Crystal, System, Theory, Remark, Nuclear quadrupole coupling constant C_Q of ¹⁷O [MHz], Quadrupolar asymmetry
amorphous InGaZnO4, "O atom (bonded to 1 In, 1 Ga and 2 Zn; 2.90 Å from the defect) at an O vacancy holding one H (charge +1; as H on metal; the missing O was bonded to 3 In and 1 Zn; nearest metals In at 2.1 Å, In at 2.3 Å, In at 2.4 Å, Zn at 2.4 Å and Zn at 3.0 Å)", r2SCAN, such values missed their lab check; a learned potential made the glass, 4.01, 0.26